Within PBE+D3(BJ), MgCdZn4O6 (space group Cm) (remark: doubtful: it includes the strain energy of another functional's geometry) is found to have a heat of formation of -1.5 eV/atom.

Within PBEsol, InAl5P2As4 (space group Pmm2) is found to have a heat of formation of -0.4 eV/atom.

Within PBE, ScNbO4 (space group P-4m2) is found to have a heat of formation of -3.0 eV/atom.

Within r2SCAN, Y3CdAlS7 (space group P6_3) (remark: doubtful: it includes the strain energy of another functional's geometry) is found to have a heat of formation of -1.9 eV/atom.